Computed values

When Mn₃Ni₉Ga₃Al (space group Pm3̄m) is calculated with r²SCAN, the local magnetic moment on Mn is 3.66 Bohr magnetons and the local magnetic moment on Al is -0.06 Bohr magnetons.

When EuPo (europium polonide) (space group Fm3̄m) is calculated with r²SCAN+rVV10, the local magnetic moment on Eu is 6.92 Bohr magnetons and the local magnetic moment on Po is -0.07 Bohr magnetons.